First-principles data

[ωB97X-D3(BJ)] gaseous SnCl2Br⁻, singlet, anion of: bromodichlorotin: Hirshfeld charge q(Sn) = 0.15 e, net charge on each Cl atom from Hirshfeld population analysis = -0.38 e, Hirshfeld charge q(Br) = -0.39 e
[ωB97X-D3(BJ)] gaseous SnMe3F⁺, doublet, cation of: fluorotrimethyltin: Hirshfeld charge q(Sn) = 0.79 e, least positive partial charge on a single methyl ligand from Hirshfeld population analysis = 0.09 e, most positive Hirshfeld charge of an individual coordinated methyl group = 0.31 e, Hirshfeld charge q(F) = -0.27 e, Hirshfeld ρs(Sn) = 0.16, lowest net spin Nα − Nβ on one Me ligand (Hirshfeld partitioning) = 0.05
[ωB97X-D3(BJ)] gaseous SnH2Me⁺, singlet, cation of: dihydrido(methyl)tin: Hirshfeld charge q(Sn) = 0.92 e, Hirshfeld charge of each terminal hydrogen attached directly to the central tin = -0.01 e, q_Hirshfeld(CH₃) = 0.09 e
[ωB97X-D3(BJ)] gaseous Sn(nBu)Cl3⁺, doublet, cation of: butyltrichlorotin: Hirshfeld charge q(Sn) = 0.65 e, Hirshfeld charge on the butyl ligand = 0.46 e, net charge on each Cl atom from Hirshfeld population analysis = -0.04 e, Hirshfeld ρs(Sn) = 0.16, Hirshfeld spin population on the butyl ligand = 0.64, Hirshfeld spin population on each Cl atom = 0.06
[ωB97X-D3(BJ)] gaseous SnClI⁻, doublet, anion of: chloroiodotin: Hirshfeld charge q(Sn) = -0.16 e, Hirshfeld charge q(Cl) = -0.42 e, Hirshfeld charge q(I) = -0.42 e, Hirshfeld ρs(Sn) = 0.87, Hirshfeld ρs(Cl) = 0.06, Hirshfeld ρs(I) = 0.07
[ωB97X-D3(BJ)] gaseous SnFCl2⁺, singlet, cation of: dichlorofluorotin: Hirshfeld charge q(Sn) = 1.03 e, Hirshfeld charge q(F) = -0.18 e, net charge on each Cl atom from Hirshfeld population analysis = 0.08 e
[ωB97X-D3(BJ)] gaseous SnH2(NH3)⁺, doublet, cation of: amminedihydridotin: Hirshfeld charge q(Sn) = 0.62 e, Hirshfeld charge of each terminal hydrogen attached directly to the central tin = -0.03 e, Hirshfeld charge on the NH3 ligand = 0.43 e, Hirshfeld ρs(Sn) = 0.77, Hirshfeld spin population of each monatomic H ligand on the central Sn = 0.09, net Hirshfeld spin of the NH3 fragment = 0.04
[ωB97X-D3(BJ)] gaseous SnCl2(OMe)⁺, singlet, cation of: dichloro(methoxo)tin: Hirshfeld charge q(Sn) = 0.94 e, lowest Hirshfeld (stockholder) charge at any one chlorine centre = 0.02 e, highest q_Hirshfeld among the Cl atoms = 0.04 e, Hirshfeld charge of the OMe group = 0.00 e
[ωB97X-D3(BJ)] gaseous SnCl3(O2CH)⁻, doublet, anion of: trichloro(formato)tin: Hirshfeld charge q(Sn) = 0.41 e, lowest Hirshfeld (stockholder) charge at any one chlorine centre = -0.35 e, highest q_Hirshfeld among the Cl atoms = -0.32 e, Hirshfeld charge on the formato ligand = -0.40 e, Hirshfeld ρs(Sn) = 0.46, minimum stockholder (Hirshfeld) spin population at an individual Cl atom = 0.08
[ωB97X-D3(BJ)] gaseous Sn(OMe)2, name: dimethoxotin: Hirshfeld charge q(Sn) = 0.53 e, lowest Hirshfeld charge on a single methoxo ligand = -0.27 e, max q_Hirshfeld(OMe ligand) = -0.26 e
[ωB97X-D3(BJ)] gaseous SnCl3(NCO)⁺, doublet, cation of: trichloro(isocyanato)tin: Hirshfeld charge q(Sn) = 0.73 e, net charge on each Cl atom from Hirshfeld population analysis = -0.03 e, Hirshfeld charge on the isocyanato ligand = 0.35 e, Hirshfeld ρs(Sn) = 0.02, Hirshfeld spin population on each Cl atom = 0.00, Hirshfeld spin population on the isocyanato ligand = 0.96
[ωB97X-D3(BJ)] gaseous Sn(SiH3)3⁻, singlet, anion of: tris(silyl)tin: Hirshfeld charge q(Sn) = -0.23 e, Hirshfeld charge on each silyl ligand = -0.26 e
[ωB97X-D3(BJ)] gaseous SnEt3⁺, singlet, cation of: triethyltin: Hirshfeld charge q(Sn) = 0.80 e, Hirshfeld partial charge of each Et group = 0.07 e
[ωB97X-D3(BJ)] gaseous SnMe2I⁻, singlet, anion of: iododimethyltin: Hirshfeld charge q(Sn) = 0.00 e, q_Hirshfeld per Me ligand = -0.29 e, Hirshfeld charge q(I) = -0.43 e
[ωB97X-D3(BJ)] gaseous SnCl2(thf), name: dichloro(tetrahydrofuran)tin: Hirshfeld charge q(Sn) = 0.35 e, lowest Hirshfeld (stockholder) charge at any one chlorine centre = -0.29 e, highest q_Hirshfeld among the Cl atoms = -0.28 e, Hirshfeld charge on the tetrahydrofuran ligand = 0.22 e
[ωB97X-D3(BJ)] gaseous SnH3Cl⁻, doublet, anion of: chlorotrihydridotin: Hirshfeld charge q(Sn) = 0.00 e, lowest Hirshfeld (stockholder) charge at any one hydrogen centre = -0.18 e, highest q_Hirshfeld among the H atoms = -0.14 e, Hirshfeld charge q(Cl) = -0.53 e, Hirshfeld ρs(Sn) = 0.61, minimum stockholder (Hirshfeld) spin population at an individual H atom = 0.02
[ωB97X-D3(BJ)] gaseous Sn(NH2)2⁺, doublet, cation of: diamidotin: Hirshfeld charge q(Sn) = 0.72 e, lowest Hirshfeld charge on a single amido ligand = -0.04 e, most positive Hirshfeld partial charge on a single amido (NH₂) ligand = 0.32 e, Hirshfeld ρs(Sn) = 0.05, Hirshfeld spin population per amido ligand (lowest value) = 0.03, maximum Hirshfeld spin population (α − β) of one NH₂ fragment = 0.91
[ωB97X-D3(BJ)] gaseous SnCl4(NHMe2)⁻, doublet, anion of: tetrachloro(dimethylamine)tin: Hirshfeld charge q(Sn) = 0.35 e, lowest Hirshfeld (stockholder) charge at any one chlorine centre = -0.39 e, highest q_Hirshfeld among the Cl atoms = -0.30 e, Hirshfeld charge on the dimethylamine ligand = 0.05 e, Hirshfeld ρs(Sn) = 0.40, minimum stockholder (Hirshfeld) spin population at an individual Cl atom = 0.04
[ωB97X-D3(BJ)] gaseous Sn(CH2tBu)Cl3, name: trichloro(neopentyl)tin: Hirshfeld charge q(Sn) = 0.53 e, Hirshfeld charge on the neopentyl ligand = 0.04 e, net charge on each Cl atom from Hirshfeld population analysis = -0.18 e
[ωB97X-D3(BJ)] gaseous Sn(tBu)(NMe2)⁺, doublet, cation of: (tert-butyl)(dimethylamido)tin: Hirshfeld charge q(Sn) = 0.59 e, Hirshfeld partial charge of the t-Bu group = 0.37 e, Hirshfeld partial charge of the N(CH3)2 ligand = 0.04 e, Hirshfeld ρs(Sn) = 0.34, Hirshfeld spin population on the tert-butyl ligand = 0.65, Hirshfeld spin population on the dimethylamido ligand = 0.01
[ωB97X-D3(BJ)] gaseous SnHCl3⁻, doublet, anion of: trichlorohydridotin: Hirshfeld charge q(Sn) = 0.28 e, Hirshfeld charge q(H) = -0.12 e, lowest Hirshfeld (stockholder) charge at any one chlorine centre = -0.39 e, highest q_Hirshfeld among the Cl atoms = -0.38 e, Hirshfeld ρs(Sn) = 0.46, Hirshfeld ρs(H) = 0.06
[ωB97X-D3(BJ)] gaseous SnMe2(OMe)2, name: dimethoxodimethyltin: Hirshfeld charge q(Sn) = 0.66 e, q_Hirshfeld per Me ligand = -0.07 e, Hirshfeld charge on each methoxy ligand = -0.26 e
[ωB97X-D3(BJ)] gaseous Sn(NH2), name: amidotin: Hirshfeld charge q(Sn) = 0.17 e, Hirshfeld charge on the NH2 ligand = -0.17 e, Hirshfeld ρs(Sn) = 0.95, net spin population on the amido moiety in the Hirshfeld scheme = 0.05
[ωB97X-D3(BJ)] gaseous SnH3(SMe)⁺, doublet, cation of: trihydrido(methanethiolato)tin: Hirshfeld charge q(Sn) = 0.56 e, Hirshfeld charge of each terminal hydrogen attached directly to the central tin = -0.02 e, Hirshfeld charge on the methanethiolato ligand = 0.51 e, Hirshfeld ρs(Sn) = 0.02, Hirshfeld spin population of each monatomic H ligand on the central Sn = 0, Hirshfeld spin population on the methanethiolato ligand = 0.96